Q: What does r²SCAN give for a Zn atom (bonded to 4 O; 2.59 Å from the defect) at an O vacancy with one H 2.1 Å away (charge -1; as H on metal; the missing O was bonded to 1 Ga and 2 Zn; the metals nearest to the vacant site are Ga at 1.4 Å, Zn at 1.7 Å, Zn at 1.7 Å, Zn at 2.9 Å and Ga at 3.2 Å) in amorphous Ga-Zn oxide (Ga:Zn = 1:5) (remark: not checked against measurements; a learned potential made the glass; metals trap two of the electrons, and in HSE06 such forms are almost never as stable as charge +1; without the cell's charged background, about 0.2 eV higher per unit of positive charge; with the core hole its sign may differ)?
A: The Zn 1s binding energy shift in the initial-state approximation, relative to the Zn mean in the pristine film is -0.08 eV and the defect-induced initial-state shift in the Zn 1s binding energy of the same atom is -0.16 eV.

Q: What does r²SCAN give for a Zn atom (bonded to 5 O; 3.55 Å from the defect) at an O vacancy (charge 0; the missing O was bonded to 2 In, 1 Ga and 1 Zn; nearest metals Ga at 1.6 Å, In at 1.9 Å, Zn at 2.3 Å, In at 2.7 Å and Ga at 3.0 Å) in a-InGaZnO (In:Ga:Zn = 1:1:2) (remark: not checked against measurements; a learned potential made the glass; includes a lasting rearrangement of the glass; with the core hole its sign may differ)?
A: The Zn 1s binding energy shift in the initial-state approximation, relative to the Zn mean in the pristine film is -0.16 eV and the defect-induced initial-state shift in the Zn 1s binding energy of the same atom is -0.04 eV.

Q: What does r²SCAN give for a Zn atom (bonded to 4 O; 3.63 Å from the defect) at an O vacancy (charge +2; the missing O was bonded to 4 Zn; nearest metals Zn at 1.8 Å, Zn at 1.9 Å, Zn at 2.0 Å, Zn at 2.1 Å and Zn at 3.0 Å) in non-crystalline In-Zn oxide of metal composition In:Zn = 1:3 (remark: not checked against measurements; a learned potential made the glass; without the cell's charged background, about 0.2 eV higher per unit of positive charge; with the core hole its sign may differ)?
A: The Zn 1s binding energy shift in the initial-state approximation, relative to the Zn mean in the pristine film is 0.26 eV and the defect-induced initial-state shift in the Zn 1s binding energy of the same atom is 0.57 eV.

Task: estimate the r²SCAN result for a Zn atom (bonded to 4 O; to 5 O without the defect; 2.21 Å from the defect) at an O vacancy holding two H (charge 0; as two H on metals; the missing O was bonded to 2 In and 2 Zn; nearest metals In at 2.0 Å, Zn at 2.0 Å, Zn at 2.2 Å, In at 2.7 Å and Ga at 3.3 Å) in a-InGaZnO4 cooled at a rate of 3 × 10¹² K/s (remark: not checked against measurements; a learned potential made the glass; with the core hole its sign may differ).
Answer: Zn 1s binding energy shift in the initial-state approximation, relative to the Zn mean in the pristine film 0.07 eV and defect-induced initial-state shift in the Zn 1s binding energy of the same atom 0.51 eV

Q: What does r²SCAN give for a Zn atom (bonded to 4 O; 2.52 Å from the defect) at interstitial H (charge +1; as a hydroxyl; nearest metals Zn at 2.5 Å, In at 2.6 Å, Zn at 2.6 Å, Zn at 2.6 Å and In at 3.0 Å) in non-crystalline In-Zn oxide of metal composition In:Zn = 1:2 (remark: not checked against measurements; a learned potential made the glass; includes a lasting rearrangement of the glass; without the cell's charged background, about 0.2 eV higher per unit of positive charge; with the core hole its sign may differ)?
A: The Zn 1s binding energy shift in the initial-state approximation, relative to the Zn mean in the pristine film is -0.34 eV and the defect-induced initial-state shift in the Zn 1s binding energy of the same atom is 0.09 eV.

Task: estimate the r²SCAN result for a Zn atom (bonded to 4 O; 2.41 Å from the defect) at interstitial H (charge -1; as a hydroxyl; nearest metals Ga at 2.3 Å, Zn at 2.4 Å, Ga at 2.6 Å, Ga at 3.1 Å and Zn at 3.2 Å) in non-crystalline Ga-Zn oxide of metal composition Ga:Zn = 5:1 (remark: not checked against measurements; a learned potential made the glass; metals trap two of the electrons; without the cell's charged background, about 0.2 eV higher per unit of positive charge; with the core hole its sign may differ).
Answer: Zn 1s binding energy shift in the initial-state approximation, relative to the Zn mean in the pristine film 0.30 eV and defect-induced initial-state shift in the Zn 1s binding energy of the same atom -0.10 eV

Task: estimate the r²SCAN result for a Zn atom (bonded to 4 O and 1 H; to 4 O without the defect; 1.97 Å from the defect) at interstitial H (charge -1; as H on metal; nearest metals Zn at 1.6 Å, Zn at 1.7 Å, Zn at 2.0 Å, Zn at 2.7 Å and Zn at 3.4 Å) in non-crystalline Ga-Zn oxide of metal composition Ga:Zn = 1:2 (remark: not checked against measurements; a learned potential made the glass; usually not the lowest form at this charge; without the cell's charged background, about 0.2 eV higher per unit of positive charge; with the core hole its sign may differ).
Answer: Zn 1s binding energy shift in the initial-state approximation, relative to the Zn mean in the pristine film -0.50 eV and defect-induced initial-state shift in the Zn 1s binding energy of the same atom -0.14 eV

Q: What does r²SCAN give for a Zn atom (bonded to 5 O; 3.73 Å from the defect) at an O vacancy with one H 3.6 Å away (charge -1; as H on metal; the missing O was bonded to 1 In, 2 Ga and 1 Zn; the metals nearest to the vacant site are Ga at 1.3 Å, In at 1.7 Å, Zn at 2.7 Å, Ga at 3.1 Å and Zn at 3.3 Å) in amorphous In-Ga-Zn oxide (In:Ga:Zn = 2:1:3) (remark: not checked against measurements; a learned potential made the glass; metals trap two of the electrons, and in HSE06 such forms are almost never as stable as charge +1; without the cell's charged background, about 0.2 eV higher per unit of positive charge; with the core hole its sign may differ)?
A: The Zn 1s binding energy shift in the initial-state approximation, relative to the Zn mean in the pristine film is 0.05 eV and the defect-induced initial-state shift in the Zn 1s binding energy of the same atom is -0.01 eV.

Task: estimate the r²SCAN result for a Zn atom (bonded to 5 O; to 4 O without the defect; 3.48 Å from the defect) at an O vacancy (charge 0; the missing O was bonded to 2 Ga and 1 Zn; nearest metals Zn at 1.5 Å, Ga at 1.6 Å, Ga at 2.5 Å, Zn at 3.0 Å and Ga at 3.3 Å) in non-crystalline Ga-Zn oxide of metal composition Ga:Zn = 1:1 (remark: not checked against measurements; a learned potential made the glass; with the core hole its sign may differ).
Answer: Zn 1s binding energy shift in the initial-state approximation, relative to the Zn mean in the pristine film 0.23 eV and defect-induced initial-state shift in the Zn 1s binding energy of the same atom 0.53 eV

Task: estimate the r²SCAN result for a Zn atom (with a share of the trapped electrons; neighbours O at 1.98 and 1.99 Å; nearest metal Zn at 2.36 Å; 1.65 Å from the defect) at an O vacancy (charge 0; the missing O was bonded to 1 In and 3 Zn; nearest metals Zn at 1.6 Å, Zn at 2.1 Å, Zn at 2.3 Å, In at 2.6 Å and Zn at 3.3 Å) in non-crystalline In-Zn oxide of metal composition In:Zn = 1:5 (remark: not checked against measurements; a learned potential made the glass; with the core hole its sign may differ).
Answer: Zn 1s binding energy shift in the initial-state approximation, relative to the Zn mean in the pristine film 1.27 eV and defect-induced initial-state shift in the Zn 1s binding energy of the same atom 0.76 eV

Q: What does r²SCAN give for a Zn atom (bonded to 5 O; 3.88 Å from the defect) at an O vacancy with one H 2.6 Å away (charge -1; as H on metal; the missing O was bonded to 2 In and 2 Zn; the metals nearest to the vacant site are In at 1.6 Å, In at 1.9 Å, Zn at 2.6 Å, Zn at 2.7 Å and Zn at 2.9 Å) in amorphous In-Ga-Zn oxide (In:Ga:Zn = 5:1:6) (remark: not checked against measurements; a learned potential made the glass; it may ionize in a larger cell; metals trap two of the electrons, and in HSE06 such forms are almost never as stable as charge +1; without the cell's charged background, about 0.2 eV higher per unit of positive charge; with the core hole its sign may differ)?
A: The Zn 1s binding energy shift in the initial-state approximation, relative to the Zn mean in the pristine film is -0.59 eV and the defect-induced initial-state shift in the Zn 1s binding energy of the same atom is 0.09 eV.

Task: estimate the r²SCAN result for a Zn atom (bonded to 4 O; 3.67 Å from the defect) at an O vacancy with one H 2.2 Å away (charge -1; as H on metal; the missing O was bonded to 1 In and 3 Zn; the metals nearest to the vacant site are Zn at 1.5 Å, In at 1.9 Å, Zn at 2.4 Å, Zn at 2.5 Å and Zn at 3.7 Å) in amorphous In-Ga-Zn oxide (In:Ga:Zn = 2:1:2) (remark: not checked against measurements; a learned potential made the glass; metals trap two of the electrons, and in HSE06 such forms are almost never as stable as charge +1; without the cell's charged background, about 0.2 eV higher per unit of positive charge; with the core hole its sign may differ).
Answer: Zn 1s binding energy shift in the initial-state approximation, relative to the Zn mean in the pristine film -0.06 eV and defect-induced initial-state shift in the Zn 1s binding energy of the same atom 0.04 eV

Task: estimate the r²SCAN result for a Zn atom (bonded to 4 O; 3.25 Å from the defect) at an O vacancy (charge +2; the missing O was bonded to 1 In and 2 Ga; nearest metals Ga at 2.0 Å, In at 2.4 Å, Ga at 3.0 Å, Ga at 3.1 Å and Ga at 3.2 Å) in amorphous In-Ga-Zn oxide (In:Ga:Zn = 1:2:1) (remark: not checked against measurements; a learned potential made the glass; without the cell's charged background, about 0.2 eV higher per unit of positive charge; with the core hole its sign may differ).
Answer: Zn 1s binding energy shift in the initial-state approximation, relative to the Zn mean in the pristine film 0.27 eV and defect-induced initial-state shift in the Zn 1s binding energy of the same atom -0.07 eV

Task: estimate the r²SCAN result for a Zn atom (bonded to 4 O; 3.65 Å from the defect) at interstitial H (charge -1; as H on metal; nearest metals Zn at 1.7 Å, Zn at 1.8 Å, Zn at 1.9 Å, Zn at 2.4 Å and Ga at 3.1 Å) in a-InGaZnO (In:Ga:Zn = 1:3:6) (remark: not checked against measurements; a learned potential made the glass; usually not the lowest form at this charge; includes a lasting rearrangement of the glass; without the cell's charged background, about 0.2 eV higher per unit of positive charge; with the core hole its sign may differ).
Answer: Zn 1s binding energy shift in the initial-state approximation, relative to the Zn mean in the pristine film 0.14 eV and defect-induced initial-state shift in the Zn 1s binding energy of the same atom 0.00 eV

Q: What does r²SCAN give for a Zn atom (bonded to 4 O; 3.14 Å from the defect) at an O vacancy (charge 0; the missing O was bonded to 3 Ga; nearest metals Ga at 1.2 Å, Ga at 1.7 Å, Ga at 3.0 Å, Zn at 3.1 Å and Ga at 3.5 Å) in amorphous In-Ga-Zn oxide (In:Ga:Zn = 1:4:1) (remark: not checked against measurements; a learned potential made the glass; with the core hole its sign may differ)?
A: The Zn 1s binding energy shift in the initial-state approximation, relative to the Zn mean in the pristine film is -0.19 eV and the defect-induced initial-state shift in the Zn 1s binding energy of the same atom is -0.04 eV.

Q: What does r²SCAN give for a Zn atom (bonded to 4 O; 3.99 Å from the defect) at an O vacancy (charge +2; the missing O was bonded to 4 In; nearest metals In at 2.6 Å, In at 2.7 Å, In at 2.7 Å, In at 2.8 Å and Zn at 3.4 Å) in non-crystalline In-Zn oxide of metal composition In:Zn = 1:1 (remark: not checked against measurements; a learned potential made the glass; includes a lasting rearrangement of the glass; without the cell's charged background, about 0.2 eV higher per unit of positive charge; with the core hole its sign may differ)?
A: The Zn 1s binding energy shift in the initial-state approximation, relative to the Zn mean in the pristine film is 0.15 eV and the defect-induced initial-state shift in the Zn 1s binding energy of the same atom is 0.00 eV.

Q: What does r²SCAN give for a Zn atom (bonded to 5 O; 2.90 Å from the defect) at an O vacancy holding two H (charge 0; as two H on metals; the missing O was bonded to 2 Ga and 1 Zn; nearest metals Ga at 1.7 Å, Ga at 1.9 Å, Zn at 2.0 Å, Zn at 3.0 Å and Ga at 3.1 Å) in non-crystalline Ga-Zn oxide of metal composition Ga:Zn = 2:1 (remark: not checked against measurements; a learned potential made the glass; with the core hole its sign may differ)?
A: The Zn 1s binding energy shift in the initial-state approximation, relative to the Zn mean in the pristine film is -0.12 eV and the defect-induced initial-state shift in the Zn 1s binding energy of the same atom is 0.00 eV.

Q: What does r²SCAN give for a Zn atom (bonded to 4 O; to 5 O without the defect; 3.34 Å from the defect) at interstitial H (charge -1; as H on metal; nearest metals Zn at 1.7 Å, In at 2.1 Å, In at 3.0 Å, Zn at 3.3 Å and In at 3.9 Å) in non-crystalline In-Zn oxide of metal composition In:Zn = 2:1 (remark: not checked against measurements; a learned potential made the glass; usually not the lowest form at this charge; without the cell's charged background, about 0.2 eV higher per unit of positive charge; with the core hole its sign may differ)?
A: The Zn 1s binding energy shift in the initial-state approximation, relative to the Zn mean in the pristine film is -0.05 eV and the defect-induced initial-state shift in the Zn 1s binding energy of the same atom is 0.05 eV.